DFT results

Compound  Space group  Case  Theory  Result
SnScTe  P4/nmm  substitutional In on the Sc site (InSc), 1 in every 8 substituted  r2SCAN  unit cell dimension a 4.133 Å; c-axis length 9.060 Å; ⟨d⟩ from the doped site to its 9 NNs 3.245 Å; ΔV/V (per-atom volumes) 2.038 %
SnKH  Ama2  -  HSE06  unit cell dimension a 4.656 Å; lattice parameter b 13.16 Å; c-axis length 5.513 Å; calculated density 3.122 g cm⁻³; average nearest-neighbor distance 2.086 Å; smallest interatomic separation 1.802 Å